Calculated properties

| Formula | Symmetry | Theory | Cell volume per atom [A^3/atom] |
|---|---|---|---|
| Hf2 Ni2 Pb1 Si1 | P-4m2, No. 115 | SevenNet-0 (machine-learned potential) | 18 |